Calculated properties

CoIr₂Zr [No. 123] / HSE / volume 14.4 Å³ per atom
CuAl2-type iron distannide, (001) in-plane biaxial strain of -0.8% / GGA-PBEsol / density of states within about 0.2 eV of the Fermi level 0.536 states/eV per atom / spin polarisation near the Fermi level -29.85 % / largest spin moment on one atom 1.527 μB / magnetocrystalline anisotropy (positive for an easy axis) -0.249 meV/atom / magnetocrystalline anisotropy per volume (positive for an easy axis) -2.232 MJ/m³ / orbital moment of the most magnetic element 0.038 μB; vs expt.: unstrained FeSn2 (tetragonal, I4/mcm): ordered moment = 1.6 μB (for Fe, neutron diffraction)
BaCaO₆Ti₂ [No. 25], fixed BaSrTi₂O₆ cell / HSE / calculated smallest direct gap 3.994 eV
MgGeO3 [Pbca], -2.25% biaxial strain in the (001) plane, other dimensions held / HSE / electron effective mass 0.40 electron masses
Hf₂NbS₁₀Zr₂ [No. 156], P = 1.5 GPa / rev-vdW-DF2 / volume 20.8 Å³ per atom
SSe₂Sn₂TeZn₂ [No. 156] / HSE / calculated smallest direct gap 0.381 eV
Hf₂S₈TaZr [No. 156] / r²SCAN+rVV10 / volume 21.7 Å³ per atom
Mg3P2O8 [Cmce], +2% biaxial strain in the (001) plane / PET-MAD-S 1.6 (machine-learned potential) / energy relative to the unstrained cell 5.247 meV/atom / mean in-plane stress, positive in tension 3.954 GPa